At the r2SCAN level, Ba<sub>2</sub>GeO<sub>2</sub>Te<sub>2</sub> in P2<sub>1</sub>/m, #11 shows a theoretical E<sub>g</sub> of 1.02 eV.
According to HSE06, a film with its surfaces parallel to the (111) planes of CeO<sub>2</sub> (about 9 Å thick, with S for the outermost O) has a theoretical E<sub>g</sub> of 2.20 eV.
At the HSE06 level, the (001) surface of PtPd2Cu in Cmcm (5.7 Å film) shows a theoretical E<sub>g</sub> of 0.00 eV.
As measured, NbRh (phase not stated) has a band gap of 0 eV (a metal, no gap). According to HSEsol, NbRh in Pmma, #51 has a theoretical E<sub>g</sub> of 0.00 eV.
According to HSE06, a TaSn<sub>2</sub>(11-20) slab in P6<sub>2</sub>22, #180 (6.2 Å film) has a theoretical E<sub>g</sub> of 0.00 eV.
According to r2SCAN, BaCdSe<sub>2</sub>O<sub>8</sub> in P-1, #2 has a theoretical E<sub>g</sub> of 3.77 eV.
According to HSE06, Ag<sub>2</sub>Cu<sub>7</sub> in C2/m, #12 has a theoretical E<sub>g</sub> of 0.00 eV.
According to HSE06, an Ag<sub>2</sub>SiSe<sub>3</sub>(010) slab in P2<sub>1</sub>/c, #14 (6.9 Å film) has a theoretical E<sub>g</sub> of 2.36 eV.
According to HSE06, KCl<sub>2</sub> in P-1, #2 has a theoretical E<sub>g</sub> of 3.83 eV.
According to HSE06, Ta<sub>5</sub>W<sub>4</sub>Zn in P4/mmm, #123 has a theoretical E<sub>g</sub> of 0.00 eV.
At the PBEsol level, Hf5Zr3N8O4 in Imm2 (remark: doubtful: it relaxed to a cell whose proportions differ from the given one's by over 8%) shows a theoretical E<sub>g</sub> of 1.68 eV.
At the HSE06 level, a Na<sub>3</sub>Ca<sub>2</sub>BiO<sub>6</sub>(001) slab in Fddd, #70 (14.9 Å film) shows a theoretical E<sub>g</sub> of 3.14 eV.
According to PBEsol, a Bi<sub>5</sub>Sb<sub>7</sub>(010) slab in Cm, #8 (6.6 Å film) (remark: doubtful: the gap is so narrow that the bands may be crossed or inverted) has a theoretical E<sub>g</sub> of 0.12 eV.
At the HSE06 level, a Ba<sub>4</sub>InO(001) slab in I4<sub>1</sub>/a, #88 (4.5 Å film) shows a theoretical E<sub>g</sub> of 0.00 eV.
According to HSE06, a BaBF<sub>5</sub>(100) slab in Pmn2<sub>1</sub>, #31 (5.0 Å film) has a theoretical E<sub>g</sub> of 8.99 eV.
At the HSE03 level, a SrBe<sub>2</sub>PAs(100) slab in I4mm, #107 (7.4 Å film) (remark: doubtful: the cells may differ in a second way, such as a distortion that only some of them made, so their differences needn't come from the stated change) shows a theoretical E<sub>g</sub> of 1.21 eV.
At the r2SCAN level, a film with its surfaces parallel to the (100) planes of Pt<sub>4</sub>Ni<sub>5</sub> (about 8 Å thick ({110} on the underlying cubic axes), with Co for the outermost Ni) shows a theoretical E<sub>g</sub> of 0.00 eV.
According to HSE12s, a 2D form of MnPSe<sub>4</sub> in C2/m, #12 (2 layers) has a theoretical E<sub>g</sub> of 0.00 eV.
According to HSE06, La<sub>2</sub>Sc in Immm, #71 has a theoretical E<sub>g</sub> of 0.00 eV.
At the HSE06 level, SrCa<sub>3</sub>Au<sub>2</sub>O<sub>4</sub>Cl<sub>2</sub> in Pm, #6 shows a theoretical E<sub>g</sub> of 4.07 eV.
According to PBEsol, Hf3TiNb2CoSb2 in Amm2 has a theoretical E<sub>g</sub> of 0.00 eV.
According to HSE06+D3(BJ), Ga<sub>2</sub>PbBr<sub>6</sub> in R3, #146 has a theoretical E<sub>g</sub> of 3.41 eV.
At the PBEsol level, Cs<sub>2</sub>CuMnI<sub>6</sub> in I4/mmm, #139 shows a theoretical E<sub>g</sub> of 0.24 eV.
According to LDA, an YRhAu<sub>2</sub>(100) slab in I4/mmm, #139 (8.0 Å film) has a theoretical E<sub>g</sub> of 0.00 eV.
At the GAM level, ZrFeSb in P6<sub>3</sub>mc, #186 shows a theoretical E<sub>g</sub> of 0.00 eV.
At the HISS level, a film with its surfaces parallel to the (100) planes of CaRuSn (about 9 Å thick (on the ordered crystal's own axes), with Cd for the outermost Ca) shows a theoretical E<sub>g</sub> of 0.00 eV.
According to HSE06, a CoPd<sub>4</sub>Ni<sub>3</sub>(11-20) slab in P3m1, #156 (6.6 Å film) has a theoretical E<sub>g</sub> of 0.00 eV.
At the HISS level, the (11-20) surface of CrTi2ZrN4 in R3m (7.6 Å film) shows a theoretical E<sub>g</sub> of 0.00 eV.
At the HSEsol level, SrMg<sub>2</sub>Au<sub>4</sub>Al in R-3m, #166 shows a theoretical E<sub>g</sub> of 0.00 eV.
At the HISS level, a film with its surfaces parallel to the (11-20) planes of In<sub>2</sub>Ga<sub>2</sub>P<sub>3</sub>As (about 10 Å thick (on the ordered crystal's own axes), with N for the outermost As) shows a theoretical E<sub>g</sub> of 2.25 eV.
At the r2SCAN level, BaCa3W2O6F8 in P1 shows a theoretical E<sub>g</sub> of 4.10 eV.
According to HSE06, LaNi4Si2 in I4/mcm has a theoretical E<sub>g</sub> of 0.00 eV.